DFT results

Co3PdSe4S4 (C2/m)
functional: PBEsol+DMFT
largest lasting moment of a d shell in the paramagnet: 0.163 μB
largest instantaneous moment of a d shell: 1.369 μB
mass enhancement of the quasiparticles: 1.156